With r2SCAN, we obtain for K4Mn3FeTe8 [C2] a largest atomic magnetic moment of 4.08 μB, a Js of 0.15 T, a Fermi-level spin polarization magnitude of 93 % and a magnetic energy difference ΔE = E_other − EFM (lowest-energy other order) of -21 meV per magnetic atom.
With PBE, we obtain for CaAgAs [P-62m] an E_f of -0.79 eV per atom.
With PBE, we obtain for ErPdSn [Pnma] a bulk elastic modulus of 96 GPa.
With r2SCAN, we obtain for W2IrB2 [Immm] an atomic volume of 11.3 A^3/atom.